gaseous Al(acnac)3, acnac: 4-methylamino-3-penten-2-onato by PBE0-D3(BJ) => shortest Al-N bond in the coordination sphere of the central atom 2.009 Å, largest Al-N separation between central Al and a ligand N 2.019 Å, shortest Al-O bond in the coordination sphere of the central atom 1.869 Å, largest Al-O separation between central Al and a ligand O 1.886 Å, IAO atomic charge at the Al center 1.18 e, Bader charge of the central Al atom 2.56 e
AlN in P63mc, ordered alloy with S on 1 of 8 N sites, wurtzite structure, neutral Al8N7S cell of symmetry P3m1, in tension along [0001], other stresses relaxed by r2SCAN meta-GGA (remark: run without spin, though a magnetic state lies lower at the highest stress) => shortest interatomic distance d(Al–N) at the highest stress for pairs that were neighbours before straining 1.88 Å, max. Al-N interatomic distance at max. stress (zero-strain neighbor list) 2.40 Å, shortest interatomic distance d(Al–S) at the highest stress for pairs that were neighbours before straining 2.27 Å, max. Al-S interatomic distance at max. stress (zero-strain neighbor list) 2.56 Å
gaseous Al(Me-amd)Cl2, Me-amd: N,N'-dimethylacetamidinate by PBE0-D3(BJ) => r_min(Al–N) from the Al center to the ligand 1.894 Å, r_max(Al–N) between the central atom and its ligands 1.897 Å, aluminum-chlorine bond length (central atom to ligand atom) 2.108 Å, IAO atomic charge at the Al center 1.09 e, Bader charge on the central Al 2.46 e